Calculated properties

NbNi (Pmma, no. 51)
functional: LDA
calculated band gap: 0.00 eV

CrP2(100) (C2/m, no. 12), 14.1 Å thick film
functional: LDA
calculated band gap: 0.00 eV